DFT results

LaCuAl3 in Fmm2; LDA; cell volume per atom: 18.7 Å³/atom
In2PAs in Pca2_1, (100) facet, thickness t = 10.9 Å; GW (G0W0@r²SCAN); calculated band gap: 1.24 eV
La3IrIn3Sn2 in P-62m, Y_La center, Y doping level: 16.7%; vdW-DF; mean density of states in a window of roughly ±0.4 eV centred on EF: 0.427 states/eV per atom
Co2Al3 in I4/mmm; v2-sregTM; total magnetic moment per atom: 0.23 μB per atom
TiTaMoAl in P4mm, Nb_Ta center, 1-in-8 replacement; r²SCAN+SOC; mean density of states in a window of roughly ±0.4 eV centred on EF: 0.525 states/eV per atom
Ag2Cu2TeO6, thin (010)-oriented layer, thickness ≈ 9 Å, indices referred to the ordered cell, Co substituted for the outermost Cu; HSE06; calculated band gap: 2.20 eV
Ba2Sr2SO3 in I4/mmm; MACE-MPA-0+D3(BJ) (machine-learned potential); ω_max(Γ) of the simulation cell: 325.4 cm-1
MnFe5Co2 in Cmm2, (010) facet, thickness t = 9.9 Å; PBEsol (remark: doubtful); surface energy σ: 2.75 J m⁻²
NbCo3Al2 in P4/mmm, (110) surface, 7.8 Å film; r2SCAN; surface energy σ: 2.61 J m⁻²
V9Se8 in P1, Cl_Se center (site 2 of 8), 1-in-16 replacement; PET-MAD-S 1.6 (machine-learned potential); substitution energy E_sub: 1.11 eV
TiNb3C2N2 in I4/mmm, neutral V_Nb center (next to 4 C and 2 N), supercell of 32 atoms; rev-vdW-DF2; mean density of states in a window of roughly ±0.4 eV centred on EF: 0.343 states/eV per atom
Hf4NbN4 in I4/m, (001) facet, thickness t = 6.8 Å; r²SCAN+rVV10; electron work function: 3.08 eV
Cs2IrClBr5 in I4mm, neutral Cl_Br center (site 2 of 2), pure-element reservoirs, 36-atom supercell; SevenNet-l3i5 (machine-learned potential); formation enthalpy: -0.23 eV
Sc4SeS3 in Pm-3m, Hf substituting for Sc (next to 6 S), 1 in 16; r2SCAN (remark: doubtful); substitution energy E_sub: 1.65 eV
Ti2ZrMoC4 in R3m, (11-20) facet, thickness t = 6.2 Å; r²SCAN+D3(BJ); mean density of states in a window of roughly ±0.2 eV centred on EF: 0.383 states/eV per atom
Zn3Ta2O8 in C2/c, Ca substituting for Zn (site 2 of 2), 1 in 6; r2SCAN; substitution energy E_sub: -3.40 eV